DFT results

## shorted metal/ferroelectric/metal capacitor with a tetragonal BaTiO3 (001) film (space group P4mm) between a SrO-ended SrRuO3(001) bottom contact and an Ag(001) top contact, 17 cation planes thick, ending in TiO2, cubic perovskite SrRuO3 and fcc Ag strained to fit the film, abrupt single-domain model, polarized away from the top interface
r2SCAN+rVV10 results
remark: not checked against measurements; sensitive to spin; carriers spilled into the film in r2SCAN+rVV10, so barriers and fields reflect a pinned band edge, not the interface
electric displacement field in the film's middle: 36.0 μC/cm²